When amorphous Hf55Ba39La6 oxide is calculated with r²SCAN+rVV10 (remark: a learned potential made the glass), the clamped-ion relative permittivity is 3.78 and the ε(0) is 16.4.

We ran r²SCAN+rVV10 on amorphous InSnZnZrOx (In:Sn:Zn:Zr = 32:28:20:20) (remark: a learned potential made the glass) and found that its clamped-ion relative permittivity is 4.37 and its ε(0) is 17.2.

When amorphous AlPbGeZrOx (Al:Pb:Ge:Zr = 46:23:16:15) is calculated with r²SCAN+rVV10 (remark: a learned potential made the glass), the clamped-ion relative permittivity is 3.59 and the ε(0) is 13.8.

When amorphous Sn–Ge–Te–Se (15 at.% Sn, 35 at.% Ge, 35 at.% Te and 15 at.% Se) is calculated with r²SCAN+rVV10 (remark: a learned potential made the glass), the clamped-ion relative permittivity is 19.1 and the ε(0) is 37.1.